{"formula": "TaRuSe4", "sg": "P21/c", "xc": "GGA-PBEsol", "volume [Å³/atom]": 19}
{"formula": "cotunnite-type SrH2", "sg": "Pnma", "case": "-1.2% biaxial strain in the (001) plane", "xc": "SevenNet-0 (machine-learned potential)", "E(ε) − E(0) [meV atom⁻¹]": 0.949, "avg. in-plane stress (+ = tension) [GPa]": -0.854}
{"formula": "YNbCoAu", "sg": "Amm2", "case": "at 6 GPa", "xc": "r²SCAN", "volume [Å³/atom]": 18}
{"formula": "HfWCoSi2", "sg": "I-4m2", "xc": "r²SCAN+rVV10", "density of states N(E) averaged over approximately E_F ± 0.2 eV [states/eV per atom]": 0.590, "spin polarisation near the Fermi level [%]": -20.61, "maximum local spin moment [μB]": 1.427}
{"formula": "211 MAX phase Nb2AlC", "case": "at 12 GPa", "xc": "PET-MAD-S 1.6 (machine-learned potential)", "softest optical mode frequency at q = 0 (negative if unstable) [cm-1]": 94.49}
{"formula": "Hf2TiGeO8", "sg": "P2", "case": "+0.75% uniaxial strain along [001]", "xc": "r²SCAN", "volume [Å³/atom]": 12}
{"formula": "FePt2Ni", "sg": "P3m1", "xc": "PET-OMat-S (machine-learned potential)", "bulk modulus K [GPa]": 207}
{"formula": "HfO2", "sg": "Pca21", "case": "+1% biaxial strain in the (001) plane", "xc": "GGA-PBE", "lattice parameter a [Å]": 5.320, "b-axis lattice constant [Å]": 5.098, "unit-cell parameter c [Å]": 5.052, "theoretical density [g/cc]": 10.20, "average distance from each atom to its closest neighbor [Å]": 2.073, "shortest bond length from Hf to its first coordination sphere [Å]": 2.047, "expt.": "unstrained HfO2 (phase not stated): density = 10.2 g/cm³"}
{"formula": "Na3NiP2O8", "sg": "C2/c", "xc": "PBE+U", "magnetization M [Bohr magnetons per atom]": 0.1}
{"formula": "In5AlAs6", "sg": "P-4m2", "case": "on the lattice of In5AlP6", "xc": "GGA-PBEsol", "average distance from each atom to its closest neighbor [Å]": 2.503, "mean distance d_avg of the 4 nearest atoms from the As site [Å]": 2.516}
{"formula": "WMoGe2Si2", "sg": "Amm2", "xc": "r²SCAN", "lattice parameter a [Å]": 4.616, "b-axis lattice constant [Å]": 4.621, "unit-cell parameter c [Å]": 7.992, "theoretical density [g/cc]": 9.375, "average distance from each atom to its closest neighbor [Å]": 2.621, "shortest bond length from Ge to its first coordination sphere [Å]": 2.612}
{"formula": "NiFe", "sg": "P2/m", "case": "+1.5% shear strain between [100] and [010]", "xc": "GGA-PBE", "density of states N(E) averaged over approximately E_F ± 0.2 eV [states/eV per atom]": 0.816, "spin polarisation near the Fermi level [%]": -60.02, "maximum local spin moment [μB]": 2.651, "E(ε) − E(0) [meV atom⁻¹]": 0.717, "stress in shear [GPa]": 1.330, "expt.": "unstrained Fe0.5Ni0.5 (alloy, Fm-3m): ordered moment = 2.6 μB (for Fe, neutron diffraction and magnetometry)"}
{"formula": "4H-silicon carbide", "case": "+1% biaxial strain in the (10-10) plane, other dimensions held", "xc": "PBE+D3(BJ)", "E(ε) − E(0) [meV atom⁻¹]": 3.713, "avg. in-plane stress (+ = tension) [GPa]": 5.562}
{"formula": "TaTiCN", "sg": "P4/mmm", "xc": "r²SCAN", "volume [Å³/atom]": 10}
{"formula": "InGaAsSb", "sg": "R3m", "xc": "PET-MAD-S 1.6 (machine-learned potential)", "modulus of rigidity (Hill average) [GPa]": 27.92, "isotropic Young's modulus in the Voigt–Reuss–Hill (VRH) scheme [GPa]": 70.94, "elastic stiffness coefficient c11 [GPa]": 94.06, "elastic stiffness coefficient c12 [GPa]": 33.68, "elastic stiffness coefficient c13 [GPa]": 26.39, "elastic stiffness coefficient c33 [GPa]": 102.4}
{"formula": "Ba2VSbO6", "sg": "P4/mmm", "xc": "GGA-PBEsol", "volume [Å³/atom]": 13}
{"formula": "GdCuGa2", "sg": "Cmmm", "xc": "GGA-PBE", "heat of formation [eV per atom]": -0.5}
{"formula": "beta-titanium", "xc": "LDA", "density of states N(E) averaged over approximately E_F ± 0.2 eV [states/eV per atom]": 2.016, "average Fermi velocity [10⁵ m/s]": 3.313, "elastic stiffness coefficient c11 [GPa]": 108.5, "elastic stiffness coefficient c12 [GPa]": 124.6, "elastic stiffness coefficient c44 [GPa]": 33.71}
{"formula": "LiNbO3-type lithium tantalate", "case": "+2.4% biaxial strain in the (11-20) plane, other dimensions held", "xc": "GGA-PBEsol", "average distance from each atom to its closest neighbor [Å]": 1.956, "shortest bond length from Li to its first coordination sphere [Å]": 2.094, "first-shell Li bond distance (max.) [Å]": 2.314}
{"formula": "Hf2Pd", "sg": "I4/mmm", "case": "on the lattice of Hf2Cu", "xc": "GGA-PBEsol", "remark": "doubtful: the cell isn't fully relaxed", "density of states N(E) averaged over approximately E_F ± 0.2 eV [states/eV per atom]": 1.579, "average Fermi velocity [10⁵ m/s]": 2.647}
{"formula": "ZrAlB4", "sg": "Pmmm", "case": "-1% biaxial strain in the (001) plane", "xc": "GGA-PBEsol", "volume [Å³/atom]": 9}
{"formula": "Sc3BSn", "sg": "Pm-3m", "case": "on the lattice of Sc3BPb", "xc": "LDA", "modulus of rigidity (Hill average) [GPa]": 74.49, "isotropic Young's modulus in the Voigt–Reuss–Hill (VRH) scheme [GPa]": 174.7, "elastic stiffness coefficient c11 [GPa]": 209.9, "elastic stiffness coefficient c12 [GPa]": 28.35, "elastic stiffness coefficient c44 [GPa]": 65.24, "ν_VRH": 0.172}
{"formula": "HoPtSb", "sg": "F-43m", "xc": "PET-OMat-S (machine-learned potential)", "volume [Å³/atom]": 24}
{"formula": "germanium diselenide", "sg": "Fdd2", "xc": "LDA", "remark": "doubtful: it includes the strain energy of another functional's geometry", "heat of formation [eV per atom]": -0.2, "expt.": "GeSe2 (phase not stated): formation enthalpy = -93.2 kJ/mol (298.15 K)"}